Computed values

With DD-PBE0 on HSE06 geometries, we obtain for the nitrogen–vacancy pair (N_Ge–Va_Ge) in germanium (at the measured lattice, charge 0, spin 1/2, about Cs symmetry, nucleus: Ge with 4 Ge at 2.44 to 2.47 Å, 4.17 Å from the atom with the most spin, mean of 2 alike) (remark: probably depends on the cell's size; sensitive to the k-mesh; rough, as it's sensitive to the k-mesh; the isotropic part lacks core polarization) an isotropic ⁷³Ge hyperfine coupling a of -6.58 MHz and an axial ⁷³Ge hyperfine coupling b (A∥ = a + 2b) of -2.18 MHz.
With PBEsol on HSE06 geometries, we obtain for Ge on Ga's site next to interstitial F in wurtzite GaN [P63mc] (charge +1, spin 1/2, about C1 symmetry, nucleus: Ge with 4 N at 1.89 to 1.91 Å, part of the defect, 4.11 Å from the atom with the most spin) (remark: this charge is never the stable one; the isotropic part lacks core polarization) an isotropic ⁷³Ge hyperfine coupling a of 0.11 MHz and an axial ⁷³Ge hyperfine coupling b (A∥ = a + 2b) of -0.07 MHz.
Calculations on copper incorporated on the germanium sublattice (Cu_Ge) in rutile germanium dioxide (charge 0, spin 3/2, about Cs symmetry, nucleus: Ge with 6 O at 1.82 to 1.97 Å, 2.95 Å from the atom with the most spin) with r²SCAN on HSE06 geometries (remark: the isotropic part lacks core polarization) yield an isotropic ⁷³Ge hyperfine coupling a of 5.04 MHz and an axial ⁷³Ge hyperfine coupling b (A∥ = a + 2b) of -0.09 MHz.
With HSE06, we obtain for Ge on Y's site in cubic Y2O3 [Ia-3] (charge 0, spin 1/2, on the Y site with 6 O at a mean 2.28 Å, about C3 symmetry, nucleus: Ge with 3 O at 1.89 Å, part of the defect and with the most spin) (remark: this charge is never the stable one; the isotropic part lacks core polarization) an isotropic ⁷³Ge hyperfine coupling a of -951 MHz and an axial ⁷³Ge hyperfine coupling b (A∥ = a + 2b) of -14.5 MHz.
With PBEsol on HSE06 geometries, we obtain for Ge on Al's site next to Ge on Al's site in wurtzite AlN [P63mc] (charge -1, spin 1/2, about Cs symmetry, nucleus: Ge with 4 N at 1.88 to 2.01 Å, part of the defect and with the most spin) (remark: this charge is never the stable one; the isotropic part lacks core polarization) an isotropic ⁷³Ge hyperfine coupling a of -591 MHz and an axial ⁷³Ge hyperfine coupling b (A∥ = a + 2b) of -6.28 MHz.
With HSE06, we obtain for Ge on Al's site next to Zn on Al's site in alpha-Al2O3 [R-3c] (charge -1, spin 1/2, about C3 symmetry, nucleus: Ge with 6 O at 1.99 to 2.07 Å, part of the defect and with the most spin) (remark: this charge is never the stable one; the isotropic part lacks core polarization) an isotropic ⁷³Ge hyperfine coupling a of -1574 MHz and an axial ⁷³Ge hyperfine coupling b (A∥ = a + 2b) of -3.29 MHz.
Calculations on Ni on Si's site in zinc-blende SiGe [F-43m] (an ordered alloy, charge +1, spin 1/2, about C3v symmetry, nucleus: Ge with 4 Si at 2.40 Å, 6.04 Å from the atom with the most spin, mean of 3 alike) with r²SCAN on HSE06 geometries (remark: sensitive to the k-mesh; the isotropic part lacks core polarization) yield an isotropic ⁷³Ge hyperfine coupling a of -6.19 MHz and an axial ⁷³Ge hyperfine coupling b (A∥ = a + 2b) of -1.61 MHz.